Calculated properties

Formula	Space group	System	Functional	Remark	Result
Fr2Tl3InCl6	Amm2	-	GGA-PBEsol	-	relative permittivity εr (electronic contribution, averaged over directions) 3.726; zero-frequency electronic refractive index (directional average) 1.930
tetragonal ordered KMg0.5Cd0.5Bi	P-4m2, No. 115	-	GGA-PBEsol	-	E_form -0.41 eV/atom
trigonal TaCrSiC3	P3m1, No. 156	-	HSE06 hybrid DFT	-	elastic constant C13 105.6 GPa; elastic constant C33 365.1 GPa; elastic constant C44 44.29 GPa; largest local spin magnetic moment μ_spin 2.345 Bohr magnetons; Hill-averaged Poisson ratio 0.314; longitudinal wave speed cL in a polycrystal 6.586 km/s
monoclinic La3ScSe4O4	C2, No. 5	-	MACE-MPA-0 (machine-learned potential)	-	Voigt–Reuss–Hill shear modulus 30.81 GPa; VRH Young's modulus 82.06 GPa; highest zone-center phonon frequency of the computed cell 478.5 1/cm; Hill-averaged Poisson ratio 0.332; longitudinal wave speed cL in a polycrystal 4.550 km/s; aggregate shear-wave velocity VS 2.283 km/s
rhombohedral HfSn2S3Se3	R3, No. 146	-	OFR2	-	calculated lowest direct band-gap energy E_dir 0.936 eV
orthorhombic lanthanum tungsten nitride (LaWN3)	Pmc21, No. 26	-	rev-vdW-DF2	doubtful: it includes the strain energy of another functional's geometry	E_form -1.17 eV/atom
KHCl2	I4/mcm	-	DFT-LDA	-	me* 0.40 m_0
Ba2SrSO6	Fm-3m	-	sX-LDA	-	calculated band gap Eg 5.30 eV
rhombohedral ordered Sc0.5In0.25Ga0.25N	R3m, No. 160	-	GGA-PBEsol	-	static dielectric constant κ 47.8
HgZnTe2	I-42d	at 4.5 GPa	MACE-MPA-0 (machine-learned potential)	without LO-TO splitting	top zone-centre optical mode 198 1/cm
rhombohedral GaAl2BSb4	R3m, No. 160	-	SCAN+rVV10	-	calculated band gap Eg 0.00 eV
cubic cesium borohydride (CsBH4)	F-43m, No. 216	-	SCAN+rVV10	-	mean atomic volume 15.7 Å³/atom
tetragonal MgAg2SnTe4	I-42m, No. 121	-	PET-OMAD-S (machine-learned potential)	-	E_form -0.25 eV/atom
orthorhombic Co4AlIn2Ge	Pmmm, No. 47	under biaxial strain of +3% in the (001) plane	r2SCAN meta-GGA	-	net spin moment 0.37 Bohr magnetons per atom
tetragonal ordered In0.5Ga0.5As0.5P0.5	P-4m2, No. 115	-	GFN1-xTB (tight binding)	-	lowest zone-center optical phonon frequency (negative if imaginary) 31.63 1/cm
KGeO6I	P312	-1.2% uniaxial strain along [1-100]	r2SCAN meta-GGA	-	lowest zone-center optical phonon frequency (negative if imaginary) 106.9 1/cm; relative permittivity εr (electronic contribution, averaged over directions) 2.889; zero-frequency electronic refractive index (directional average) 1.700
rhombohedral RbIrSe2	R3m, No. 160	keeping the KIrSe2 lattice	M11	-	calculated lowest direct band-gap energy E_dir 6.431 eV
tetragonal LaPt2GaGe	I4mm, No. 107	-	HSE06 hybrid DFT	-	mean atomic volume 19.7 Å³/atom
orthorhombic ordered Hg0.4Zn0.6S0.4Te0.6	Imm2, No. 44	under uniaxial strain of +2% in the [100] direction	PET-MAD-S 1.6 (machine-learned potential)	-	lowest zone-center optical phonon frequency (negative if imaginary) 14.09 1/cm
rhombohedral BeHgMg2S4	R3m, No. 160	-	r2SCAN meta-GGA	-	lattice parameter along the a axis 3.885 angstrom; lattice parameter c 39.11 angstrom; theoretical density 3.766 g/cm^3; average nearest-neighbour interatomic distance 2.331 angstrom
trigonal CdZn5S4Se2	P3m1, No. 156	at a pressure of 0.5 GPa	r2SCAN meta-GGA	without LO-TO splitting	top zone-centre optical mode 344 1/cm
tetragonal ordered Li0.5Rb0.5NaSe	P4mm, No. 99	-	PET-OMat-S+D3(BJ) (machine-learned potential)	-	lowest zone-center optical phonon frequency (negative if imaginary) -96.64 1/cm
Ag4Sn2Se3STe2	P1	-	r2SCAN0	-	mean atomic volume 29.0 Å³/atom
MgPtIn	F-43m	-	r2SCAN meta-GGA	-	density of electronic states g(E) within roughly 0.4 eV on either side of the Fermi level 0.413 states/eV per atom
tetragonal ordered CaGe0.5Si0.5N2	I-4, No. 82	-	HSE06 hybrid DFT	-	calculated band gap Eg 5.07 eV
monoclinic TlHfS2Cl	P21/m, No. 11	uniaxial [010] strain of +3%, laterally clamped	GGA-PBEsol	-	strain energy 6.074 meV per atom; σ_uniaxial (tensile > 0) 2.486 GPa
orthorhombic InGaAlP3	Cmc21, No. 36	-	r2SCAN meta-GGA	without LO-TO splitting	top zone-centre optical mode 435 1/cm
LaNiCuGa	R3m	-3% uniaxial strain along [1-100]	r2SCAN meta-GGA	-	lattice parameter c 14.87 angstrom; theoretical density 7.340 g/cm^3; average nearest-neighbour interatomic distance 2.519 angstrom; distance from gallium to the closest atom in its first coordination shell 2.385 angstrom; longest Ga–neighbour distance in the first coordination sphere 2.516 angstrom; mean ε_trans 1.010 %
monoclinic KHClI	Pm, No. 6	-	r2SCAN meta-GGA	-	relative permittivity εr (electronic contribution, averaged over directions) 2.401; zero-frequency electronic refractive index (directional average) 1.550
trigonal ordered AlP0.5Sb0.5	P3m1, No. 156	under uniaxial strain of -3% in the [11-20] direction	TM	-	calculated lowest direct band-gap energy E_dir 0.321 eV
RbSnSb	P3m1	-	PBEsol+D3	-	calculated band gap Eg 0.23 eV
V6RhNi	Pm-3	-	DFT-LDA	-	E_form -0.25 eV/atom